Simulation summary

According to PBEsol + dilute-defect thermodynamics, interstitial Al in Al3Sc (Pm-3m) (remark: not checked against measurements) has an effective formation energy at low temperature (stoichiometric crystal) of 3.30 eV.
According to PBEsol + dilute-defect thermodynamics, a vacant Al site in tetragonal Al₃Nb (I4/mmm) (2b sublattice of Al, Strukturbericht D0_22) (remark: not checked against measurements) has an effective formation energy at low temperature (stoichiometric crystal) of 1.89 eV.
According to RPBE + dilute-defect thermodynamics, an Al-on-Ti antisite in tetragonal Al₃Ti (I4/mmm) (Strukturbericht D0_22) (remark: not checked against measurements) has an effective formation energy at low temperature (stoichiometric crystal) of 1.20 eV.
According to r2SCAN + dilute-defect thermodynamics, interstitial Si in RuSi (Pm-3m) (remark: not checked against measurements; may not be converged with the cell's size) has an effective formation energy at low temperature (stoichiometric crystal) of 6.52 eV.
At the r2SCAN + dilute-defect thermodynamics level, Cu on Al's site in CuAl2 (I4/mcm) (remark: not checked against measurements) shows an effective formation energy at low temperature (stoichiometric crystal) of 0.67 eV.
According to PBEsol + dilute-defect thermodynamics, an Al-on-Pt antisite in cubic AlPt (P2₁3) (remark: not checked against measurements; may not be converged with the cell's size) has an effective formation energy at low temperature (stoichiometric crystal) of 2.26 eV.
At the PBEsol + dilute-defect thermodynamics level, a vacant Al site in orthorhombic Al₃Ni₅ (Cmmm) (Al(2b) site, setting with a < b) (remark: not checked against measurements) shows an effective formation energy at low temperature (stoichiometric crystal) of 1.61 eV.
According to PBEsol + dilute-defect thermodynamics, a Si-on-Mo antisite in tetragonal Mo₅Si₃ (I4/mcm) (the 16k Mo site) (remark: not checked against measurements) has an effective formation energy at low temperature (stoichiometric crystal) of 2.15 eV.
At the PBEsol + dilute-defect thermodynamics level, an Os self-interstitial in cubic OsSi (Pm3̄m) (remark: not checked against measurements; a host atom left its site as it relaxed; may not be converged with the cell's size) shows an effective formation energy at low temperature (stoichiometric crystal) of 9.20 eV.
According to PBEsol + dilute-defect thermodynamics, Ta vacancy in TaSi2 (P6222) (remark: not checked against measurements) has an effective formation energy at low temperature (stoichiometric crystal) of 2.05 eV.
At the RPBE + dilute-defect thermodynamics level, a Cu self-interstitial in trigonal Al₃Cu₂ (P3̄m1) (remark: not checked against measurements; defects are too plentiful for the dilute model) shows an effective formation energy at low temperature (stoichiometric crystal) of 0.31 eV.
At the PBEsol + dilute-defect thermodynamics level, a Si-on-Mo antisite in cubic Mo₃Si (Pm3̄n) (remark: not checked against measurements) shows an effective formation energy at low temperature (stoichiometric crystal) of 1.86 eV.
According to r2SCAN + dilute-defect thermodynamics, a vacant Zr site in cubic Al₃Zr (Pm3̄m) (remark: not checked against measurements) has an effective formation energy at low temperature (stoichiometric crystal) of 0.60 eV.
At the PBEsol + dilute-defect thermodynamics level, an Al self-interstitial in cubic AlOs (Pm3̄m) (remark: not checked against measurements; a host atom left its site as it relaxed; may not be converged with the cell's size) shows an effective formation energy at low temperature (stoichiometric crystal) of 6.21 eV.
According to PBEsol + dilute-defect thermodynamics, Y on Si's site in YSi (Cmcm) (remark: not checked against measurements) has an effective formation energy at low temperature (stoichiometric crystal) of 4.71 eV.
At the r2SCAN + dilute-defect thermodynamics level, a vacant Ta site in tetragonal SiTa₂ (I4/mcm) (remark: not checked against measurements) shows an effective formation energy at low temperature (stoichiometric crystal) of 2.71 eV.
According to PBEsol + dilute-defect thermodynamics, a Sc-on-Al antisite in cubic Al₂Sc (Fd3̄m) (remark: not checked against measurements) has an effective formation energy at low temperature (stoichiometric crystal) of 1.43 eV.
According to RPBE + dilute-defect thermodynamics, Hf vacancy in HfAl (Cmcm) (remark: not checked against measurements) has an effective formation energy at low temperature (stoichiometric crystal) of 2.72 eV.
At the r2SCAN + dilute-defect thermodynamics level, interstitial Co in CoSi (P213) (remark: not checked against measurements) shows an effective formation energy at low temperature (stoichiometric crystal) of 4.62 eV.
According to PBEsol + dilute-defect thermodynamics, a Ca-on-Al antisite in cubic Al₂Ca (Fd3̄m) (remark: not checked against measurements) has an effective formation energy at low temperature (stoichiometric crystal) of 1.70 eV.
According to PBEsol + dilute-defect thermodynamics, a vacant Al site in cubic AlMo₃ (Pm3̄n) (remark: not checked against measurements) has an effective formation energy at low temperature (stoichiometric crystal) of 3.18 eV.
At the r2SCAN + dilute-defect thermodynamics level, off-center Al on La's site in Al2La (Fd-3m) (remark: not checked against measurements) shows an effective formation energy at low temperature (stoichiometric crystal) of 1.78 eV.
According to r2SCAN + dilute-defect thermodynamics, a vanadium self-interstitial in hexagonal Si₂V (P6₂22) (remark: not checked against measurements; a host atom left its site as it relaxed; may not be converged with the cell's size) has an effective formation energy at low temperature (stoichiometric crystal) of 5.87 eV.
According to r2SCAN + dilute-defect thermodynamics, a Rh self-interstitial in orthorhombic RhSi (Pnma) (remark: not checked against measurements; may depend on the cell's size) has an effective formation energy at low temperature (stoichiometric crystal) of 3.20 eV.